First-principles data

With r2SCAN meta-GGA, we obtain for orthorhombic Al2IrLa (Cmcm) a mass density of 7.64 g/cm^3, an E_coh per atom of 5.43 eV per atom and a total density of states (TDOS) at E_F of 0.707 per eV per atom.

Calculations on tetragonal Mn2F5 (P4/n) with r2SCAN+U yield a mass density of 3.63 g/cm^3 and an E_hull (compound itself excluded from the hull) of 85 meV per atom. In experiments on Mn2F5 (phase not stated), the density is 3.93 g/cm³ (powder, X-ray density from the cell, X-ray diffraction).

Calculations on Gd4BiO4Br (C2/m) with r2SCAN+rVV10 yield a mass density of 8.29 g/cm^3, an E_coh per atom of 6.35 eV per atom and a total density of states (TDOS) at E_F of 0.115 per eV per atom.

With r2SCAN meta-GGA, we obtain for BaB2O3F2 (P31m) a mass density of 4.67 g/cm^3, an E_hull (compound itself excluded from the hull) of 16 meV per atom and an E_coh per atom of 6.28 eV per atom.

With r2SCAN meta-GGA, we obtain for Pb3WO5I2 (Cmcm) a mass density of 8.06 g/cm^3, an E_hull (compound itself excluded from the hull) of 25 meV per atom and an E_coh per atom of 4.58 eV per atom.

With r2SCAN+rVV10, we obtain for triclinic FeCl3 (P-1) a mass density of 2.98 g/cm^3, an E_hull (compound itself excluded from the hull) of 46 meV per atom and an E_coh per atom of 3.32 eV per atom. In the lab, FeCl3 (R-3) shows a cohesive energy of 277 kcal/mol (298 K). In the lab, FeCl3 (molysite, R-3) shows a density of 2.9 g/cm³ (measured specific gravity).

Calculations on tetragonal Zr4SiSb2 (I4/mcm) with DFT (PBE) yield a mass density of 6.71 g/cm^3, an E_hull (compound itself excluded from the hull) of 67 meV per atom, an E_coh per atom of 5.71 eV per atom and a total density of states (TDOS) at E_F of 0.91 per eV per atom.

Calculations on monoclinic Ti3KCl6 (C2/m) with r2SCAN+rVV10 yield a mass density of 2.82 g/cm^3 and an E_coh per atom of 4.15 eV per atom.